Calculations on Ca4Ga2Al (R-3m) with DFT (PBEsol) yield an E<sub>f</sub> of -0.29 eV atom⁻¹.
Calculations on hexagonal MnCuGa (#187) with r2SCAN meta-GGA (remark: doubtful: it includes the strain energy of another functional's geometry) yield an E<sub>f</sub> of -0.15 eV atom⁻¹.